crystal & case & method & mean net Bader charge of Ti [e] & mean net Bader charge of Zr [e] & mean net Bader charge of O [e] \\
\hline
Pca2₁ ZrO₂ with 6.25% Ti on the cation sites & (111) film, +2% epitaxial strain, one Zr₃₀Ti₂O₆₄ SQS supercell & r2SCAN+rVV10 & 2.35 & 2.69 & -1.33 \\